Computed values

Formula & Space group & Case & Method & Remark & Result \\
\hline
monoclinic In4Al2As5Sb & Cm & - & r²SCAN & - & lattice parameter along the a axis 14.13 Å; unit-cell parameter b 4.277 Å; cell parameter along the c axis 12.09 Å \\
Cu2Sb-type Mn2Sb & - & Sn_Sb, site fraction 1/8 & r²SCAN & not the ground state; doubtful: two programs disagree under PBEsol & energy of substitution 0.29 eV \\
TaSiAs & P4/nmm & - & r2SCAN+rVV10 & - & density of electronic states g(E) within roughly 0.2 eV on either side of the Fermi level 0.235 states/eV per atom \\
ZnCdNi4O8 & F-43m & - & PET-OMat-S (machine-learned potential) & - & mean atomic volume 11.0 Å3/atom \\
trigonal vanadium molybdenum nitride (VMo3N4) & P-3m1 & Vac_N⁰ (next to 3 Mo and 3 V), 32-site supercell, all Δμ = 0 relative to the elemental phases & vdW-DF & doubtful: it includes the strain energy of another functional's geometry & defect formation enthalpy ΔHf 2.30 eV \\
beta-TaNO & - & (001) surface plane, 7.6-Å-thick slab & LDA & - & γ_surf 2.14 J m-2 \\
SrInAl2Sb & P3m1 & - & PBE+D3 & - & density of electronic states g(E) within roughly 0.2 eV on either side of the Fermi level 0.314 states/eV per atom \\
orthorhombic Li3PSe2S2 & Fmm2 & - & SevenNet-0+D3(BJ) (machine-learned potential) & - & B0 27 GPa \\
monoclinic In3AlGa2P3As3 & Cm & - & RPBE & - & CBM effective mass 0.06 m0 \\
rhombohedral TiHfCN & R3m & (11-20) surface plane, 4.7-Å-thick slab & PBE & - & density of electronic states g(E) within roughly 0.2 eV on either side of the Fermi level 0.334 states/eV per atom \\
NaLiGaH2 & I4mm & (110) surface, 6.4 Å film & PBE & - & density of electronic states g(E) within roughly 0.2 eV on either side of the Fermi level 0.079 states/eV per atom \\
rhombohedral copper gallium sulfide (CuGaS2) & R-3m & O_i⁰, 28 atoms per supercell & PBEsol & - & density of electronic states g(E) within roughly 0.4 eV on either side of the Fermi level 0.211 states/eV per atom \\
InGa3Al2N6 & Cm & Mn substituting for Al (site 1 of 2), 25% Mn & PW91 & - & net μ_spin per cell 3.999 Bohr magnetons; largest single-site spin moment (m_max) 3.439 Bohr magnetons \\
hexagonal platinum silicide (Pt2Si3) & P63/mmc & (0001) surface plane, 18.2-Å-thick slab & PBE & - & electron work function 4.32 eV \\
Ca2ZrTiO6 & I4/m & - & PBEsol & - & calculated VBM–CBM gap 2.93 eV \\
alpha-NaAlO2 & - & - & PBE & - & mean atomic volume 9.8 Å3/atom \\